{"compound": "TeS2", "space_group": "C2", "system": "sheet, 2 layers thick", "method": "r2SCAN+D3(BJ)", "cleaving energy [J m-2]": 0.30}
{"compound": "1T-TaS2", "system": "sheet, 2 layers thick", "method": "rev-vdW-DF2", "cleaving energy [J m-2]": 0.44}
{"compound": "BiTe2", "space_group": "C2/m", "system": "sheet, 2 layers thick", "method": "MACE-MPA-0+D3(BJ) (machine-learned potential)", "cleaving energy [J m-2]": 0.68}
{"compound": "Sb2Te3", "space_group": "P-3m1", "system": "sheet, 2 layers", "method": "PET-OMAD-S+D3(BJ) (machine-learned potential)", "cleaving energy [J m-2]": 0.71}